Rb<sub>4</sub>HgPu<sub>3</sub>S<sub>8</sub> [R-3m] | r2SCAN+rVV10 | volume 28 Å³ per atom
YNiO<sub>3</sub> [P6<sub>3</sub>cm] | r2SCAN+U | computed band gap 0.0 eV
GaCr3S5 [P1] | r2SCAN | electrons per atom (filled shells, Ga 4s) 1.8 | band centre from the valence band top (filled shells, Ga 4s) -3.89 eV | electrons per atom (filled shells, Ga 4p) 1.1 | electrons per atom (filled shells, Cr 3d) 4.7 | band centre from the valence band top (filled shells, Cr 3d) -2.46 eV | electrons per atom (filled shells, S 3p) 4.6
ZrNiBC [P4/nmm] | r2SCAN | plasma frequency 4.63 eV | rms Fermi velocity 4.26 ×10⁵ m/s | resistivity times mean free path 10.7 ×10⁻¹⁶ Ω m² | lowest plasma frequency 4.09 eV | highest plasma frequency 5.55 eV | resistivity times mean free path along best axis 8.18 ×10⁻¹⁶ Ω m²